Crystal; System; Method; Remark; Result
bare tungsten(110); "reaction MoF6 → MoF5* + F* at a full inhibitor layer of pyridine (bound by pyridine → C5H4N* + ½ H2; 4.7 per nm²), less one molecule per cell,, supercell area 1.48 nm², p_gas = 10 Pa"; transition-state theory on rev-vdW-DF2//r²SCAN+rVV10; "not checked against measurements; from a constrained structure, not a true saddle; the adsorbed precursor is ionized, so this holds only at about one per cell; the inhibitors move aside, over an unknown barrier; the rate leaves out the wait in a deeper state, so may be far too fast; the top may be a constrained point on the way into the layer; with estimated vibrations"; "log10 of the net turnover frequency in s⁻¹ at 250 °C, neglecting competing reactions 4.2; log10 of the net turnover frequency in s⁻¹ at 400 °C, neglecting competing reactions 4.1; log10 of the net turnover frequency in s⁻¹ at 550 °C, neglecting competing reactions 4.0"
a-Al2O3 (7.2 OH/nm²); "reaction O-H* + AlMe2(OiPr) → O-AlMe2* + iPrOH (AlMe2(OiPr) = isopropoxodimethylaluminium) at a full inhibitor layer of (dimethylamino)trimethylsilane (bound by SiMe3(NMe2) + H* → SiC3H9* + C2H7N; 2.7 per nm²), supercell area 1.11 nm², p_gas = 10 Pa"; transition-state theory on optB88-vdW//r²SCAN+rVV10; "not checked against measurements; from a constrained structure, not a true saddle; one patch of a glass that a learned potential made; the slab has a lower form; the top may be a constrained point on the way into the layer; with estimated vibrations"; "log10 of the net turnover frequency in s⁻¹ at 150 °C, neglecting competing reactions -1.5; log10 of the net turnover frequency in s⁻¹ at 250 °C, neglecting competing reactions -2.4; log10 of the net turnover frequency in s⁻¹ at 350 °C, neglecting competing reactions -3.0"
amorphous SiO2 with 4.1 OH per nm²; "reaction O-H* + HfCp(NMe2)3 → O-Hf(C5H5)(NMe2)2* + HNMe2 (HfCp(NMe2)3 = (cyclopentadienyl)tris(dimethylamido)hafnium) at a full inhibitor layer of (dimethylamino)trimethylsilane (bound by SiMe3(NMe2) + H* → SiC3H9* + C2H7N; 2.8 per nm²), 1.45 nm² cell, gas at 10 Pa"; transition-state theory on ωB97M-V//r²SCAN+rVV10; "not checked against measurements; a spectator ligand has slipped on or left its metal; from a constrained structure, not a true saddle; one patch of a glass that a learned potential made; the slab has a lower form; with estimated vibrations"; "log10 of the net turnover frequency in s⁻¹ at 150 °C, neglecting competing reactions -20.4; log10 of the net turnover frequency in s⁻¹ at 250 °C, neglecting competing reactions -17.4; log10 of the net turnover frequency in s⁻¹ at 350 °C, neglecting competing reactions -15.4"
a-HfO2 (6.7 OH/nm²); "reaction AcOH → OAc* + H* (by O-H scission; AcOH = acetic acid), supercell area 1.19 nm², p_gas = 10 Pa"; transition-state theory on r²SCAN+rVV10; "this method missed its lab check on sticking probabilities; no saddle was found; one patch of a glass that a learned potential made; other bonds change too; the product can fall back, so it assumes a further step that takes 1 s"; "log10 of the net turnover frequency in s⁻¹ at 150 °C, neglecting competing reactions 4.3; log10 of the net turnover frequency in s⁻¹ at 250 °C, neglecting competing reactions 1.2; log10 of the net turnover frequency in s⁻¹ at 350 °C, neglecting competing reactions -1.1; log10 of the net turnover frequency in s⁻¹ at 450 °C, neglecting competing reactions -2.8"